[r2SCAN] N_O in amorphous In-Ga-Zn-O (In:Ga:Zn = 4:2:3), oxygen site, original nearest neighbors: Zn 1.90 Å, In 2.05 Å, In 2.19 Å (remark: a learned potential made the glass; not checked against measurements, and a related check on crystals missed; a single hole may be bound too weakly; one site in one model; may include the glass's own relaxation): effective electron–electron correlation energy U = -0.05 eV
[r2SCAN] substitutional N on the O site in amorphous In-Zn-O (In:Zn = 1:3), oxygen position formerly bound to three zinc atoms at 1.93, 1.96 and 2.19 Å and one indium atom at 2.17 Å (remark: a learned potential made the glass; not checked against measurements, and a related check on crystals missed; a single hole may be bound too weakly; one site in one model): effective electron–electron correlation energy U = -0.01 eV
[HISS] substitutional N on the O site in amorphous In-Ga-O (In:Ga = 1:1), at the oxygen site bound to gallium at 1.84 and 1.86 Å and to indium at 2.08 Å before defect formation (remark: a learned potential made the glass; not checked against measurements, and a related check on crystals missed; a single hole may be bound too weakly; one site in one model): effective electron–electron correlation energy U = 0.33 eV
[r2SCAN] near-interface N vacancy in Si2N2O/Si(001), z = 4.6 Å into a-Si2N2O (z = 0 at interface 2), bonding neighbors: 3 Si (remark: one site in one model; the same calculation in HSE06 missed its lab check): effective Hubbard correlation energy U of the defect at charge 0 = -0.98 eV